1. Mo2InSn3 (space group Fmm2): PET-OMat-S (machine-learned potential) lowest zone-center optical phonon frequency (negative if imaginary) 94.17 cm⁻¹
2. SrAg2GaSn (space group I4mm): DFT (PBEsol) average DOS within approximately ±0.2 eV of the Fermi level 0.434 states/eV per atom, direction-averaged Drude plasma frequency 5.473 eV, in-plane Drude plasma frequency 4.932 eV, c-axis Drude plasma frequency 6.418 eV, orientationally averaged ρλ figure of merit 13.60 10⁻¹⁶ Ω m², (ρλ)_ab 15.38 10⁻¹⁶ Ω m²